Ta2Se3 [P21/m], r2SCAN structure, axes b < a < c; HSE06 + Boltzmann transport with a constant mean free path (remark: the same calculation in r2SCAN missed its lab check; a component's sign depends on the scattering that is assumed; so anisotropic that a polycrystal's value can lie far from the mean); ordinary R_H at 295 K (low-field limit, directional average, negative if electron-like) 7.20 ×10⁻¹⁰ m³/C
Ag2Te2O7 [Imma], r2SCAN structure, axes a < c < b; r2SCAN + Boltzmann transport with a constant relaxation time (remark: this method missed its lab check on Hall coefficients for a constant mean free path; its Fermi surface is small, so slight doping could change this greatly; it has a gap, or nearly one, in some functional, so may be no metal; so anisotropic that a polycrystal's value can lie far from the mean); ordinary low-field Hall coefficient R_H for B ∥ a at 295 K (negative for electrons) -482 ×10⁻¹⁰ m³/C; 295 K ordinary Hall coeff. (low field, B along b, − for electrons, + for holes) -420 ×10⁻¹⁰ m³/C; low-field ordinary R_H (295 K, H ∥ c) -371 ×10⁻¹⁰ m³/C; ordinary R_H at 295 K (low-field limit, directional average, negative if electron-like) -424 ×10⁻¹⁰ m³/C
TaTe4 [P4/mcc], r2SCAN structure; r2SCAN + Boltzmann transport with a constant relaxation time (remark: this method missed its lab check on Hall coefficients for a constant mean free path; without dispersion, so weakly bound layers or chains may lie too far apart; so anisotropic that a polycrystal's value can lie far from the mean); ordinary low-field Hall coefficient R_H for B ∥ a at 295 K (negative for electrons) -6.55 ×10⁻¹⁰ m³/C; low-field ordinary R_H (295 K, H ∥ c) -34.3 ×10⁻¹⁰ m³/C; ordinary R_H at 295 K (low-field limit, directional average, negative if electron-like) -15.8 ×10⁻¹⁰ m³/C
BaCu [P63/mmc, #194], r2SCAN lattice parameters and atomic positions; LAK + Boltzmann transport with a constant mean free path (remark: the same calculation in r2SCAN missed its lab check; without dispersion, so weakly bound layers or chains may lie too far apart; a component's sign depends on the scattering that is assumed); ordinary low-field Hall coefficient R_H for B ∥ a at 295 K (negative for electrons) -7.41 ×10⁻¹⁰ m³/C; low-field ordinary R_H (295 K, H ∥ c) -7.81 ×10⁻¹⁰ m³/C; ordinary R_H at 295 K (low-field limit, directional average, negative if electron-like) -7.54 ×10⁻¹⁰ m³/C
B2 RhBe, r2SCAN lattice parameters and atomic positions; HSE06 + Boltzmann transport with a constant mean free path (remark: the same calculation in r2SCAN missed its lab check); ordinary low-field Hall coefficient R_H at 295 K (negative for electrons) 1.23 ×10⁻¹⁰ m³/C
Lu2Ni2Al [Immm], r2SCAN structure, axes a < b < c; r2SCAN + Boltzmann transport with a constant relaxation time (remark: this method missed its lab check on Hall coefficients for a constant mean free path; so anisotropic that a polycrystal's value can lie far from the mean); ordinary low-field Hall coefficient R_H for B ∥ a at 295 K (negative for electrons) -3.15 ×10⁻¹⁰ m³/C; 295 K ordinary Hall coeff. (low field, B along b, − for electrons, + for holes) 2.63 ×10⁻¹⁰ m³/C; low-field ordinary R_H (295 K, H ∥ c) 2.28 ×10⁻¹⁰ m³/C; ordinary R_H at 295 K (low-field limit, directional average, negative if electron-like) 0.587 ×10⁻¹⁰ m³/C
Y2Ru3Ge5 [Ibam, #72], at the r2SCAN equilibrium geometry, lattice constants ordered c < a < b; r2SCAN + Boltzmann transport with a constant mean free path (remark: this method missed its lab check; the mean Hall coefficient's sign depends on the scattering that is assumed; the bands' parts of the mean Hall coefficient nearly cancel, so unequal scattering could change even its sign; so anisotropic that a polycrystal's value can lie far from the mean); ordinary low-field Hall coefficient R_H for B ∥ a at 295 K (negative for electrons) -19.2 ×10⁻¹⁰ m³/C; 295 K ordinary Hall coeff. (low field, B along b, − for electrons, + for holes) 9.04 ×10⁻¹⁰ m³/C; low-field ordinary R_H (295 K, H ∥ c) 8.27 ×10⁻¹⁰ m³/C; ordinary R_H at 295 K (low-field limit, directional average, negative if electron-like) -0.626 ×10⁻¹⁰ m³/C
ullmannite-type NiSbSe, r2SCAN lattice parameters and atomic positions; r2SCAN with spin–orbit coupling + Boltzmann transport with a constant relaxation time (remark: the same calculation in r2SCAN missed its lab check on Hall coefficients for a constant mean free path; the mean Hall coefficient's sign depends on the scattering that is assumed); ordinary low-field Hall coefficient R_H at 295 K (negative for electrons) -5.72 ×10⁻¹⁰ m³/C
CaPd2Si2 [I4/mmm], r2SCAN structure; r2SCAN with spin–orbit coupling + Boltzmann transport with a constant mean free path (remark: the same calculation in r2SCAN missed its lab check; a component's sign depends on the scattering that is assumed); ordinary low-field Hall coefficient R_H for B ∥ a at 295 K (negative for electrons) 0.430 ×10⁻¹⁰ m³/C; low-field ordinary R_H (295 K, H ∥ c) 0.534 ×10⁻¹⁰ m³/C; ordinary R_H at 295 K (low-field limit, directional average, negative if electron-like) 0.465 ×10⁻¹⁰ m³/C
ScPtIn [P-62m, #189], r2SCAN lattice parameters and atomic positions; PBEsol + Boltzmann transport with a constant relaxation time (remark: the same calculation in r2SCAN missed its lab check on Hall coefficients for a constant mean free path; so anisotropic that a polycrystal's value can lie far from the mean); ordinary low-field Hall coefficient R_H for B ∥ a at 295 K (negative for electrons) 1.76 ×10⁻¹⁰ m³/C; low-field ordinary R_H (295 K, H ∥ c) 15.5 ×10⁻¹⁰ m³/C; ordinary R_H at 295 K (low-field limit, directional average, negative if electron-like) 6.33 ×10⁻¹⁰ m³/C
Lu3Os [Pnma, #62], at the r2SCAN equilibrium geometry, lattice constants ordered c < a < b; r2SCAN + Boltzmann transport with a constant mean free path (remark: this method missed its lab check); ordinary low-field Hall coefficient R_H for B ∥ a at 295 K (negative for electrons) -5.16 ×10⁻¹⁰ m³/C; 295 K ordinary Hall coeff. (low field, B along b, − for electrons, + for holes) -13.3 ×10⁻¹⁰ m³/C; low-field ordinary R_H (295 K, H ∥ c) -3.57 ×10⁻¹⁰ m³/C; ordinary R_H at 295 K (low-field limit, directional average, negative if electron-like) -7.35 ×10⁻¹⁰ m³/C
Y5Pd2In4 [Pbam, #55], at the r2SCAN equilibrium geometry, lattice constants ordered c < a < b; LAK + Boltzmann transport with a constant relaxation time (remark: the same calculation in r2SCAN missed its lab check on Hall coefficients for a constant mean free path; a component's sign depends on the scattering that is assumed; so anisotropic that a polycrystal's value can lie far from the mean); ordinary low-field Hall coefficient R_H for B ∥ a at 295 K (negative for electrons) -3.79 ×10⁻¹⁰ m³/C; 295 K ordinary Hall coeff. (low field, B along b, − for electrons, + for holes) 2.29 ×10⁻¹⁰ m³/C; low-field ordinary R_H (295 K, H ∥ c) 0.832 ×10⁻¹⁰ m³/C; ordinary R_H at 295 K (low-field limit, directional average, negative if electron-like) -0.220 ×10⁻¹⁰ m³/C
Sc2Ni2In [P4/mbm], r2SCAN structure; r2SCAN + Boltzmann transport with a constant relaxation time (remark: this method missed its lab check on Hall coefficients for a constant mean free path; so anisotropic that a polycrystal's value can lie far from the mean); ordinary low-field Hall coefficient R_H for B ∥ a at 295 K (negative for electrons) -0.019 ×10⁻¹⁰ m³/C; low-field ordinary R_H (295 K, H ∥ c) -14.1 ×10⁻¹⁰ m³/C; ordinary R_H at 295 K (low-field limit, directional average, negative if electron-like) -4.71 ×10⁻¹⁰ m³/C
fcc YH2, r2SCAN lattice parameters and atomic positions; r2SCAN + Boltzmann transport with a constant relaxation time (remark: this method missed its lab check on Hall coefficients for a constant mean free path); ordinary low-field Hall coefficient R_H at 295 K (negative for electrons) -0.049 ×10⁻¹⁰ m³/C
ZrPd2 [I4/mmm, #139], r2SCAN lattice parameters and atomic positions; HSE06 + Boltzmann transport with a constant mean free path (remark: the same calculation in r2SCAN missed its lab check; the lattice has imaginary phonons at 295 K in one or more functionals; the mean Hall coefficient's sign depends on the scattering that is assumed; so anisotropic that a polycrystal's value can lie far from the mean); ordinary low-field Hall coefficient R_H for B ∥ a at 295 K (negative for electrons) -1.80 ×10⁻¹⁰ m³/C; low-field ordinary R_H (295 K, H ∥ c) 2.93 ×10⁻¹⁰ m³/C; ordinary R_H at 295 K (low-field limit, directional average, negative if electron-like) -0.220 ×10⁻¹⁰ m³/C
NbNiP [Pnma], r2SCAN structure, axes b < a < c; PBEsol + Boltzmann transport with a constant mean free path (remark: the same calculation in r2SCAN missed its lab check; the mean Hall coefficient's sign depends on the scattering that is assumed); ordinary low-field Hall coefficient R_H for B ∥ a at 295 K (negative for electrons) 12.6 ×10⁻¹⁰ m³/C; 295 K ordinary Hall coeff. (low field, B along b, − for electrons, + for holes) 10.5 ×10⁻¹⁰ m³/C; low-field ordinary R_H (295 K, H ∥ c) -19.4 ×10⁻¹⁰ m³/C; ordinary R_H at 295 K (low-field limit, directional average, negative if electron-like) 1.25 ×10⁻¹⁰ m³/C
BaPt5 [P6/mmm, #191], r2SCAN lattice parameters and atomic positions; HSE06 + Boltzmann transport with a constant relaxation time (remark: the same calculation in r2SCAN missed its lab check on Hall coefficients for a constant mean free path; the mean Hall coefficient's sign depends on the scattering that is assumed; may not be converged); ordinary low-field Hall coefficient R_H for B ∥ a at 295 K (negative for electrons) 1.12 ×10⁻¹⁰ m³/C; low-field ordinary R_H (295 K, H ∥ c) 3.21 ×10⁻¹⁰ m³/C; ordinary R_H at 295 K (low-field limit, directional average, negative if electron-like) 1.82 ×10⁻¹⁰ m³/C
C54 TiGe2 [Fddd, #70], relaxed using the r2SCAN functional, a the shortest axis and c the longest; r2SCAN with spin–orbit coupling + Boltzmann transport with a constant relaxation time (remark: the same calculation in r2SCAN missed its lab check on Hall coefficients for a constant mean free path; the mean Hall coefficient's sign depends on the scattering that is assumed); ordinary low-field Hall coefficient R_H for B ∥ a at 295 K (negative for electrons) -0.848 ×10⁻¹⁰ m³/C; 295 K ordinary Hall coeff. (low field, B along b, − for electrons, + for holes) -1.27 ×10⁻¹⁰ m³/C; low-field ordinary R_H (295 K, H ∥ c) -1.26 ×10⁻¹⁰ m³/C; ordinary R_H at 295 K (low-field limit, directional average, negative if electron-like) -1.13 ×10⁻¹⁰ m³/C
SrIn4 [C2/m], r2SCAN structure, axes b < c < a; LAK + Boltzmann transport with a constant mean free path (remark: the same calculation in r2SCAN missed its lab check; the mean Hall coefficient's sign depends on the scattering that is assumed; so anisotropic that a polycrystal's value can lie far from the mean); ordinary R_H at 295 K (low-field limit, directional average, negative if electron-like) -0.477 ×10⁻¹⁰ m³/C
ZrP2 [Pnma, #62], structure optimized with r2SCAN, axes chosen so that c > a > b; PBEsol + Boltzmann transport with a constant mean free path (remark: the same calculation in r2SCAN missed its lab check; the mean Hall coefficient's sign depends on the scattering that is assumed; so anisotropic that a polycrystal's value can lie far from the mean); ordinary low-field Hall coefficient R_H for B ∥ a at 295 K (negative for electrons) 22.8 ×10⁻¹⁰ m³/C; 295 K ordinary Hall coeff. (low field, B along b, − for electrons, + for holes) -45.6 ×10⁻¹⁰ m³/C; low-field ordinary R_H (295 K, H ∥ c) -2.52 ×10⁻¹⁰ m³/C; ordinary R_H at 295 K (low-field limit, directional average, negative if electron-like) -8.45 ×10⁻¹⁰ m³/C
In3S4 [Fd-3m, #227], r2SCAN lattice parameters and atomic positions; HSE06 + Boltzmann transport with a constant mean free path (remark: the same calculation in r2SCAN missed its lab check); ordinary low-field Hall coefficient R_H at 295 K (negative for electrons) -8.94 ×10⁻¹⁰ m³/C
YCoSi2 [Cmcm], r2SCAN structure, axes c < a < b; HSE06 + Boltzmann transport with a constant mean free path (remark: the same calculation in r2SCAN missed its lab check; so anisotropic that a polycrystal's value can lie far from the mean); ordinary low-field Hall coefficient R_H for B ∥ a at 295 K (negative for electrons) 1.63 ×10⁻¹⁰ m³/C; 295 K ordinary Hall coeff. (low field, B along b, − for electrons, + for holes) 0.851 ×10⁻¹⁰ m³/C; low-field ordinary R_H (295 K, H ∥ c) 1.70 ×10⁻¹⁰ m³/C; ordinary R_H at 295 K (low-field limit, directional average, negative if electron-like) 1.39 ×10⁻¹⁰ m³/C
La3TlC [Pm-3m, #221], r2SCAN lattice parameters and atomic positions; r2SCAN + Boltzmann transport with a constant relaxation time (remark: this method missed its lab check on Hall coefficients for a constant mean free path); ordinary low-field Hall coefficient R_H at 295 K (negative for electrons) 13.3 ×10⁻¹⁰ m³/C
La2Ni2In [P4/mbm], r2SCAN structure; LAK + Boltzmann transport with a constant mean free path (remark: the same calculation in r2SCAN missed its lab check; the mean Hall coefficient's sign depends on the scattering that is assumed); ordinary low-field Hall coefficient R_H for B ∥ a at 295 K (negative for electrons) 2.51 ×10⁻¹⁰ m³/C; low-field ordinary R_H (295 K, H ∥ c) 1.70 ×10⁻¹⁰ m³/C; ordinary R_H at 295 K (low-field limit, directional average, negative if electron-like) 2.24 ×10⁻¹⁰ m³/C